Computed values

crystal  symmetry  system  functional  remark  result
rhombohedral FeCo3Ni3 intermetallic  R3m, rhombohedral  -  optPBE-vdW  -  electronic density of states near the Fermi level (within about 0.2 eV) 1.172 states/eV per atom; degree of spin polarisation around E_F -65.72 %; largest local magnetic moment (spin contribution) 2.297 μB
YbIr intermetallic  -  film with its surfaces parallel to the (110) planes, approximately 12 Å thick, with Pd on the outermost Ir sites  HSE06  -  electronic density of states near the Fermi level (within about 0.2 eV) 0.545 states/eV per atom
CrZrCN  R3m  (11-20) surface, 9.4 Å film  PBEsol  not the ground state; doubtful  electronic density of states near the Fermi level (within about 0.2 eV) 0.462 states/eV per atom; degree of spin polarisation around E_F 3.75 %; largest local magnetic moment (spin contribution) 1.627 μB
tetragonal Zr2Co2Cu intermetallic  P4/mbm, tetragonal  (101) surface plane, thickness t = 12.2 Å  optB88-vdW  -  electronic density of states near the Fermi level (within about 0.2 eV) 0.904 states/eV per atom
orthorhombic Nb4Ni intermetallic  Fmmm, orthorhombic  -  SOGGA  -  electronic density of states near the Fermi level (within about 0.2 eV) 1.040 states/eV per atom
tetragonal Fe2Co intermetallic  I4/mmm, tetragonal  (110) surface plane, thickness t = 9.9 Å  HSE12s  doubtful: the cells may be in different spin or electronic states, so their differences needn't come from the stated change  electronic density of states near the Fermi level (within about 0.2 eV) 0.272 states/eV per atom; degree of spin polarisation around E_F -5.18 %; largest local magnetic moment (spin contribution) 3.372 μB
monoclinic Ba3Pd2Zn4 intermetallic  C2/m, monoclinic  (001) surface plane, thickness t = 8.8 Å  r2SCAN+SOC  doubtful  electronic density of states near the Fermi level (within about 0.2 eV) 0.709 states/eV per atom
rhombohedral Sn4Bi2P (tin bismuth phosphide)  R-3m, rhombohedral  (10-11) surface plane, thickness t = 7.4 Å  r2SCAN  doubtful  electronic density of states near the Fermi level (within about 0.2 eV) 0.428 states/eV per atom
rhombohedral Sc4Zn3Al intermetallic  R-3m, rhombohedral  -  HSE12  -  electronic density of states near the Fermi level (within about 0.2 eV) 0.444 states/eV per atom
trigonal NbTa2SiC4(11-20) surface  P3m1, trigonal  thickness t = 8.2 Å  SOGGA  -  electronic density of states near the Fermi level (within about 0.2 eV) 0.427 states/eV per atom
Rh4PdGa5  P4/mmm  (101) surface, 11.6 Å film  r2SCAN  -  electronic density of states near the Fermi level (within about 0.2 eV) 0.454 states/eV per atom
Pd8SnAs2  P-1  (100) surface, 13.4 Å film  BEEF-vdW  -  electronic density of states near the Fermi level (within about 0.2 eV) 0.438 states/eV per atom
tetragonal CoNi2Ga3 intermetallic  P4/mmm, tetragonal  (101) surface plane, thickness t = 10.7 Å  r2SCAN+rVV10  -  electronic density of states near the Fermi level (within about 0.2 eV) 0.515 states/eV per atom
hexagonal Ta2Ni3Ge (tantalum nickel germanide)  P63/mmc, hexagonal  (10-10) surface plane, thickness t = 12.6 Å  HSE06  -  electronic density of states near the Fermi level (within about 0.2 eV) 0.888 states/eV per atom
Pt2MoSi2Ge  -  film with its surfaces parallel to the (010) planes, approximately 9 Å thick, indexed in the unit cell of the ordered structure  PBEsol  -  electronic density of states near the Fermi level (within about 0.2 eV) 0.527 states/eV per atom
MgZrRuRh  F-43m  -  HSE06  -  electronic density of states near the Fermi level (within about 0.2 eV) 0.459 states/eV per atom; mean carrier speed at the Fermi energy 6.931 10⁵ m/s
orthorhombic WRh5 intermetallic  Amm2, orthorhombic  (010) surface plane, thickness t = 6.8 Å  HSE06  -  electronic density of states near the Fermi level (within about 0.2 eV) 0.787 states/eV per atom
trigonal VMoC (vanadium molybdenum carbide)  P3m1, trigonal  -  LDA  -  electronic density of states near the Fermi level (within about 0.2 eV) 0.495 states/eV per atom; mean carrier speed at the Fermi energy 4.576 10⁵ m/s
orthorhombic Sr3Ga4 intermetallic  Immm, orthorhombic  (100) surface plane, thickness t = 6.4 Å  r2SCAN  -  electronic density of states near the Fermi level (within about 0.2 eV) 0.675 states/eV per atom
monoclinic SnTiNb2S8 (tin titanium niobium sulfide)  C2, monoclinic  2D form, 1 ML  HSE06+D3(BJ)  -  electronic density of states near the Fermi level (within about 0.2 eV) 0.283 states/eV per atom
monoclinic Ca3Au9Sn2 intermetallic  C2/m, monoclinic  (001) surface plane, thickness t = 13.4 Å  HSE06  doubtful  electronic density of states near the Fermi level (within about 0.2 eV) 0.333 states/eV per atom
monoclinic Ca3Cu4Si2 (calcium copper silicide)  C2/m, monoclinic  (010) surface plane, thickness t = 6.0 Å  AM05  -  electronic density of states near the Fermi level (within about 0.2 eV) 0.741 states/eV per atom
hexagonal Ti4RuAlN2 (titanium ruthenium aluminum nitride)  P-6m2, hexagonal  -  optPBE-vdW  -  electronic density of states near the Fermi level (within about 0.2 eV) 0.604 states/eV per atom
tetragonal Y3Zn2Ga intermetallic  P4/mmm, tetragonal  (110) surface plane, thickness t = 7.5 Å  r2SCAN  -  electronic density of states near the Fermi level (within about 0.2 eV) 0.737 states/eV per atom